Simulation summary

At the GGA-PBEsol level, YNi4B in P6/mmm ([11-20] axis strained uniaxially by +1.5%) shows a density of states within about 0.4 eV of the Fermi energy of 0.567 states/eV per atom, a strain energy per atom of 1.781 meV per atom and an axial stress under uniaxial loading (tensile positive) of 3.256 GPa.
According to GGA-PBE, Al8C3N4 in R-3m has a density of states within about 0.4 eV of the Fermi energy of 0.094 states/eV per atom.